Simulation summary

* ordered GaTe$_{0.5}$Se$_{0.5}$ in R3m, rhombohedral, ε$_{biax}$ = -1% in the (0001) plane: PBE+D3(BJ) mean atomic volume 26.9 Å³ per atom